DFT results

α-cristobalite SiO2(101) surface with a single-silanol density of 4.9 nm⁻², reaction O-SiMe3* + ZrCl4 → O-ZrCl3* + SiMe3Cl (inhibitor's displacement; following O-H* + SiMe3(NMe2) → O-SiMe3* + HNMe2; the grafted Si is bonded to one O of the surface), cell cross-section 1.63 nm² parallel to the surface by RPBE//r2SCAN+rVV10 (remark: not checked against measurements) -> ΔE_ads before reaction (negative if bound) 0.56 eV, reaction energy from separated reactants to separated products -0.04 eV, reaction energy to the adsorbed product state, referenced to the separated reactants, before desorption 0.70 eV, desorption energy of the gaseous product -0.74 eV
Si0.5Ge0.5(100) (2×1) reconstruction with one H on each atom of the dimers, etch step (*Ge)(*GeH)(*Si)SiH + HCl(g) → (*Ge)(*Si)SiHCl + *GeH2 (HCl breaking the Si-Ge dimer bond), starting geometry around one Si atom: bonds of 1.49 Å (Si-H), 2.36 Å (Si-Si), 2.40 and 2.45 Å (Si-Ge), in a cell of 1.22 nm² by rev-vdW-DF2//r2SCAN+rVV10 (remark: not checked against measurements; one random arrangement of the alloy) -> adsorption energy of the reactant in the initial state, negative when bound -0.15 eV, reaction energy referenced to the separated reactants -0.81 eV
otherwise H-passivated Si(001)-2×1 surface with rebonded SB steps, reaction Si3H8(g) → Si2H5* + SiH3* (dissociative adsorption) at the two atoms of the upper terrace's last dimer (bare Si and bare Si), cell cross-section 4.73 nm² parallel to the surface by r2SCAN+rVV10 (remark: not checked against measurements) -> ΔE_ads before reaction (negative if bound) -0.45 eV, energy of reaction, from isolated reactants to product -2.61 eV
stepped H-terminated 4H-SiC(000-1) surface with bilayer-high steps, reaction NH2(g) + H* → NH3(g) (abstraction by a radical) at a surface Si atom at a step's edge, cell cross-section 2.62 nm² parallel to the surface by RPBE//r2SCAN+rVV10 (remark: not checked against measurements) -> ΔE_ads before reaction (negative if bound) -0.01 eV, reaction energy from separated reactants to separated products -1.08 eV, reaction energy to the adsorbed product state, referenced to the separated reactants, before desorption -1.08 eV, desorption energy of the gaseous product 0.00 eV